[PBEsol] orthorhombic Fe3 Ge8 Mn1 (C222, no. 21): DOS near EF (about ±0.4 eV) = 0.537 states/eV per atom, spin polarisation near the Fermi level = -21.95 %, maximum spin magnetic moment on a single atom = 1.237 Bohr magnetons
[PBEsol] Mn3NiCu2Al6 (P2/m), at 1.5 GPa: DOS near EF (about ±0.4 eV) = 0.469 states/eV per atom, spin polarisation near the Fermi level = -16.81 %, maximum spin magnetic moment on a single atom = 2.094 Bohr magnetons